cubic Rb3GdO3 in P213 by DFT (r2SCAN) (remark: the magnetic order is undecided) -> largest atom-resolved magnetic moment 6.76 Bohr magnetons, magnetisation μ0M 0.54 T, FM stabilisation energy against the most favourable competing order 0.0 meV per magnetic atom
tetragonal GdAgSn2 in P4/mmm by DFT (r2SCAN) -> largest atom-resolved magnetic moment 7.21 Bohr magnetons, magnetisation μ0M 0.00 T, abs(P(EF)) 0.0 %, FM stabilisation energy against the most favourable competing order -40 meV per magnetic atom
monoclinic K2SiSe3 in C2/m by DFT (r2SCAN) -> magnetic moment 0.00 μB/atom
BaSrMn4N4 in P4/mmm by DFT (r2SCAN) -> heat of formation -0.65 eV per atom
monoclinic Na13Ni7O20 in P2/m by r²SCAN+U -> heat of formation -1.30 eV per atom
Cs2AlHF4 in P4/mmm by DFT (r2SCAN) -> average volume per atom 20.7 Å3/atom
monoclinic Li2MgNi2O5 in Cm by r²SCAN+U (remark: the magnetic order is undecided) -> largest atom-resolved magnetic moment 1.58 Bohr magnetons, magnetisation μ0M 0.27 T, abs(P(EF)) 100 %, FM stabilisation energy against the most favourable competing order 0.8 meV per magnetic atom
orthorhombic NaV2F7 in Imma by r²SCAN+U+rVV10 -> largest atom-resolved magnetic moment 1.55 Bohr magnetons, magnetisation μ0M 0.33 T, FM stabilisation energy against the most favourable competing order 1 meV per magnetic atom
orthorhombic LiBaLuS3 in Cmcm by DFT (r2SCAN) -> crystal density 5.02 g/cc, energy relative to competing phases -22 meV/atom, E_coh per atom 5.03 eV per atom
hexagonal Li2Fe3Ni9Si4P3 in P-6, double counting: fixed, kelvin: 600 by PBEsol+DMFT at 600 K with a fixed double counting, paramagnetic -> calculated paramagnetic-phase band gap from dynamical mean-field theory 0.0 eV, DMFT mass enhancement 2.1, γ_DMFT per f.u. 81.9 mJ/(mol K²), largest long-lived local moment along one axis in paramagnetic DMFT 1.1 Bohr magnetons, largest single-axis instantaneous local moment from dynamical mean-field theory 1.98 Bohr magnetons
trigonal AgTi3Te6 in P-31m by r²SCAN+rVV10 (remark: the magnetic order is undecided) -> largest atom-resolved magnetic moment 0.51 Bohr magnetons, magnetisation μ0M 0.00 T, abs(P(EF)) 0.0 %, FM stabilisation energy against the most favourable competing order -1 meV per magnetic atom
orthorhombic NaLiCu2S2 in Pmc21 by DFT (r2SCAN) -> magnetic moment 0.00 μB/atom
tetragonal lithium orthothiostannate in I-4 by DFT (r2SCAN) -> heat of formation -1.17 eV per atom
CoZnAl2 in P42/mnm by DFT (r2SCAN) -> crystal density 4.99 g/cc, energy relative to competing phases 45 meV/atom, E_coh per atom 3.63 eV per atom, N(EF) 0.15 per eV per atom
rhombohedral U3AsP3 in R3c by DFT (r2SCAN) -> magnetic moment 0.86 μB/atom
AgAuS2 in P42/mmc by hybrid DFT (HSE06) -> magnetic moment 0.00 μB/atom
hexagonal KMn2RhO6 in P63/mcm by DFT (r2SCAN) -> largest atom-resolved magnetic moment 2.55 Bohr magnetons, magnetisation μ0M 0.00 T, FM stabilisation energy against the most favourable competing order -28 meV per magnetic atom
Tl2PbZrSe4 in C2/c by hybrid DFT (HSE06) -> calculated bandgap energy 1.15 eV
monoclinic SiHIF2 in P21 by PET-MAD, harmonic (on a structure that the potential relaxed and DFT didn't) -> minimum optical mode frequency at Γ from a machine-learning force field (MLFF, imaginary modes negative) 26 cm^-1, ML-potential frequency of the top Gamma-point phonon excluding the LO shift 2323 cm^-1, phonon ω_min over cell-doubling q (ML potential, < 0 if imaginary) -18 cm^-1, wavenumber of the largest imaginary mode from a machine-learned force field (written as negative, 0 if absent) -18 cm^-1, upper limit of the phonon spectrum predicted by an ML potential 2324 cm^-1
LaNi3Mn4O12 in P1 by DFT (r2SCAN) (remark: the magnetic order is undecided) -> magnetic moment 0.00 μB/atom
rhombohedral PbMgTi2O6 in R-3 by DFT (r2SCAN) -> crystal density 5.21 g/cc, energy relative to competing phases 23 meV/atom, E_coh per atom 5.96 eV per atom
inverse spinel NFO in Imma by r²SCAN+U -> CBM spin splitting 0.67 eV
CsCr3S5 in C2/m by DFT (PBE) -> heat of formation -0.85 eV per atom
monoclinic Rb2NaLuBr6 in P21/c by r²SCAN+rVV10 -> crystal density 4.27 g/cc, energy relative to competing phases -12 meV/atom, E_coh per atom 3.66 eV per atom